First-principles data

When an O atom (bonded to 2 Ga and 2 Zn; 2.89 Å from the defect) at an O vacancy with one H 2.8 Å away (charge -1; as H on metal; the missing O was bonded to 3 Ga; the metals nearest to the vacant site are Ga at 1.5 Å, Ga at 1.6 Å, Ga at 2.5 Å, Zn at 3.3 Å and Zn at 3.7 Å) in amorphous Ga-Zn mixed oxide with a molar Ga-to-Zn ratio of 1:2 is calculated with r2SCAN (remark: such values missed their lab check; a learned potential made the glass; metals trap two of the electrons, and in HSE06 such forms are almost never as stable as charge +1), the quadrupole coupling C_Q of ¹⁷O is -3.27 MHz and the field-gradient asymmetry η is 0.32. When Cd incorporated on the Si sublattice in 4H-silicon carbide (4H polytype, charge -1, spin 1/2, on the hexagonal site of Si, about C1 symmetry, nucleus: C with 3 Si at 1.84 to 1.85 Å and 1 Cd at 2.22 Å, with the most spin) is calculated with HSE06, the principal ¹³C hyperfine value (smallest in size) is -0.65 MHz, the principal ¹³C hyperfine value (middle in size) is -0.73 MHz, the principal ¹³C hyperfine value (largest in size) is 128 MHz and the core-polarization part of the isotropic ¹³C hyperfine coupling is -50.2 MHz. We ran HSE06-D3(BJ) on r2SCAN+rVV10 geometries on the SeMoS/SMoSe bilayer of Janus MoSSe in the AbA BcB configuration (anion sites in capitals, lowest plane first, at a biaxial strain of +2%) (remark: not checked against measurements) and found that its electrostatic potential step (vacuum above minus below) is -64.4 mV. When an O atom (bonded to 2 In and 2 Zn; 3.39 Å from the defect) at an O vacancy holding one H (charge -1; as H on metal; the missing O was bonded to 1 In and 2 Zn; nearest metals Zn at 1.7 Å, In at 1.9 Å, Zn at 2.0 Å, Zn at 3.1 Å and Zn at 3.4 Å) in amorphous In-Zn mixed oxide with a molar In-to-Zn ratio of 1:1 is calculated with HSE06 on r2SCAN geometries (remark: such values missed their lab check; a learned potential made the glass; it may ionize in a larger cell; metals trap two of the electrons, and in HSE06 such forms are almost never as stable as charge +1), the quadrupole coupling C_Q of ¹⁷O is -1.50 MHz. We ran optB86b-vdW on a 5-layer stack of BN in Ab Bc Ab Bc Ca stacking (registry given bottom first, anions in caps) (remark: not checked against measurements; this method probably binds layers somewhat too strongly) and found that its interlayer binding energy (per interface) is 25.54 meV/Å². When the reaction Si-O + CH3OH → Si-OCH3 + H-O of one molecule with one Si-O bond in BPSG dielectric containing three boron and two phosphorus atoms per 14 silicon atoms (represented by Si₂₈B₆P₄O₇₅) (at one 1.64 Å bond selected for low product energy, attacked Si coordinated by 4 O, leaving O by 1 P and 1 Si, Si–O–P angle 137°) is calculated with r2SCAN on r2SCAN+rVV10 geometries (remark: barely checked against measurements; the glass is a bond-switching model; probably about 0.2 eV too low, to judge by coupled cluster on molecules), the transition-state energy (relative to the free gas and the empty glass) is 1.04 eV and the activation barrier (from the molecule's lowest state beside the bond) is 1.30 eV. When perovskite BaTiO₃ with 4 Ba replaced by Na and 4 Ti by Ta in a supercell of 8 formula units (monoclinic Cc, single special quasirandom structure at zero stress, pseudocubic axes a ≤ b ≤ c) is calculated with LDA (remark: not checked against measurements; the cell is polar, so this may be a frozen ferroelectric's response; includes local shifts around the defects), the ionic polarization from formal charges is 14.0 μC/cm². When a surface C atom (bonded to 3 C, and to Si of the adsorbate; 0.2 Å above the adsorbate-free surface's top heavy atom) beside reacted SiMe3(NMe2) (split into C4H12NSi (on C) and CH3 (on C)) on clean diamond C(100)(2×1), symmetric-dimer reconstruction (surface concentration Γ = 0.99 nm⁻²) is calculated with r2SCAN on r2SCAN+rVV10 geometries (remark: other products may be lower), the Bader charge of C (ground state) is -0.63 e and the Bader charge of C (with the core hole, counting its charge) is -1.17 e. When the reaction Al(C2H5)2(Cp)* → Al(C2H5)(Cp)* + C2H5* on Al/Cu-terminated η2-CuAl(001) (axes b < c < a) is calculated with r2SCAN+rVV10//rev-vdW-DF2 (remark: the same calculation in rev-vdW-DF2 missed its lab check; an adsorbate's ring lies on the surface, and has nearly left its metal), the activation barrier from the adsorbed reactant is 0.19 eV. We ran r2SCAN+rVV10 on polar orthorhombic Hf₀.₅Zr₀.₅O₂ with both Si substitution (6.25% of cation sites) and uncompensated O-site vacancies (1.56% of O sites) (σ = 0, Hf₁₅Zr₁₅Si₂O₆₃ SQS (one configuration), homogeneous P reversal through Pbcm, O anions traversing the metal planes) (remark: not checked against measurements) and found that its switching barrier is 185.0 meV per formula unit, its energy of the reversed state relative to the start, with the dopants left in place is 3.6 meV per formula unit and its spontaneous polarization (half the charge switched along c) is 83.9 μC/cm². We ran HISS on the vacancy–Al complex (v_{N}–Al_{Si}) in beta-silicon nitride (N sublattice position coordinated by 3 Si atoms, mean separation 1.73 Å, total spin magnetization 1 μB (charge state +1), 0 μB (charge state 0)) (remark: one charge is never the lowest (negative U); this method missed its lab check) and found that its transition level above valence band (+1/0) is 1.12 eV and its transition level below conduction band (+1/0) is 5.51 eV. When Y on Hf's site next to interstitial H in HfO2 [Pca21] (charge -1, spin 1/2, about C1 symmetry, nucleus: Y with 7 O at 2.19 to 2.36 Å and 1 H at 2.39 Å, part of the defect, 2.39 Å from the atom with the most spin) is calculated with PBEsol on HSE06 geometries (remark: this charge is never the stable one; the electron may be partly the host's own; the isotropic part lacks core polarization), the isotropic ⁸⁹Y hyperfine coupling a is 3.66 MHz and the axial ⁸⁹Y hyperfine coupling b (A∥ = a + 2b) is 0.07 MHz.